Calculated properties

Within r2SCAN, an O atom (neighbours In at 2.05 Å (which has 4 O), In at 2.08 Å (5 O), In at 2.13 Å (6 O)) in low-density a-InGaZnO4 (ρ = 5.24 g/cm³) (defect-free, quenched sample 8) (remark: not checked against measurements; a learned potential made the glass) is found to have an initial-state O 1s core-level shift (CLS) from the mean O binding energy in the defect-free film of -0.12 eV.